DFT results

Crystal & Case & Theory & Remark & Result \\
\hline
Mg segregated at the Σ9 (114)[11̄0] symmetric tilt grain boundary in fcc Rh & Γ = 1/1.23 atoms/nm² & DFT-r2SCAN & not checked against measurements; the host has moments that may be an artifact; the fracture surfaces are metastable & free surface segregation energy E_seg (bulk Rh substitutional reference, most stable site on either fracture surface, exothermic negative) -1.01 eV \\
aluminum at the coincidence-lattice interface between the (111) face of Rh and the (001) face of TiN & Γ = 1/1.00 atoms/nm², 16:11 interface supercell, twisted by 4.3°, TiN lattice strained 2.4% and -0.8% & DFT-r2SCAN & not checked against measurements; an idealized interface, with no sites tried inside the TiN; the host has moments that may be an artifact & solute segregation energy to the free Rh fracture surface relative to a substitutional site in bulk Rh (negative if bound) -0.27 eV \\
Cu at the coincidence interface of Rh(111) with two sheets of graphene & one solute atom per 0.81 nm², matched at 13:16 surface cells, rotated by 13.9°, graphene strained by -1.6% and -1.6% & r²SCAN+rVV10 & not checked against measurements; an idealized interface, with no sites tried inside the graphene; the host has moments that may be an artifact & free-surface segregation energy from a substitutional site in bulk Rh (negative if bound) (solute on the graphene fracture surface) 3.16 eV \\